First-principles data

Within r²SCAN, the neutral copper vacancy (site 2 of 2) in tetragonal Al2Cu2PtRhTi2 (P-4m2) (32-atom supercell, referenced to the pure elements) is found to have a formation energy of 0.4 eV.